DFT results

Formula & System & Functional & Remark & ¹⁷O NMR quadrupolar coupling parameter C_Q [MHz] \\
\hline
amorphous InGaZnO$_4$ (a-InGaZnO$_4$) & O atom (bonded to 1 In and 2 Ga at 1.83 to 2.24 Å), defect-free, quenched sample 8 & LAK on r2SCAN geometries & such values missed their lab check; a learned potential made the glass & 4.32 \\